## Cr3Mn3Te8 (R-3m, no. 166), Fe substituting for Mn (Fe(Mn)) (6-fold site), site fraction 1/6
PBEsol+DMFT results
max. long-lived d moment (PM state): 4.132 μB
largest instantaneous d-shell magnetic moment: 4.201 μB

## CoNi2 (0001) surface (P-3m1, no. 164), thickness t = 18.0 Å
PBEsol+DMFT results
max. long-lived d moment (PM state): 1.031 μB
largest instantaneous d-shell magnetic moment: 1.674 μB
quasiparticle mass enhancement factor m*/m_b: 2.506

## AuRhO2 (P6_3/mmc, no. 194)
PBEsol+DMFT results
max. long-lived d moment (PM state): 0.000 μB
largest instantaneous d-shell magnetic moment: 1.009 μB

## CrRh2Te4 (001) surface (C2/m, no. 12), thickness t = 11.8 Å
PBEsol+DMFT results
max. long-lived d moment (PM state): 3.158 μB
largest instantaneous d-shell magnetic moment: 3.445 μB

## inverse perovskite Ti3InN, Y substituting for In (Y(In)), site fraction 1/8
PBEsol+DMFT results
max. long-lived d moment (PM state): 0.263 μB
largest instantaneous d-shell magnetic moment: 1.618 μB

## CrNi6Sb (P4/mmm, no. 123), neutral Cr vacancy (V(Cr)), 32-atom supercell
PBEsol+DMFT results
max. long-lived d moment (PM state): 2.714 μB
largest instantaneous d-shell magnetic moment: 3.213 μB

## Fe3Pt (R-3m), (0001) surface, 3.4 Å film
PBEsol+DMFT results
max. long-lived d moment (PM state): 2.820 μB
largest instantaneous d-shell magnetic moment: 2.945 μB

## ScFeCo2Sb2 (Pmn2_1, no. 31)
PBEsol+DMFT results
max. long-lived d moment (PM state): 2.473 μB
largest instantaneous d-shell magnetic moment: 2.713 μB